compound; symmetry; functional; magnetic moment [μB per atom]
ZnTa9; Cmmm; r²SCAN; 0.00
CdGe11Te12; P3m1; r²SCAN+D4; 0.00